DFT results

| formula | system | functional | remark | core-level C 1s binding energy (from the vacuum level of the adsorbate-free surface, calibrated to one measured line) [eV] |
|---|---|---|---|---|
| a-SiO2 with OH coverage of 4.1 nm⁻² | C atom (in a molecule with no bond to the surface; bonded to H and 2 C; one of 3 alike) of intact adsorbed pyridine, coverage 0.69 × 10¹⁴ cm⁻² | r2SCAN ΔSCF on r2SCAN+rVV10 geometries | its lab check passed, but had no case like this; one small patch, and a learned potential made the glass; the surface is metastable, as it has a lower form | 290.56 |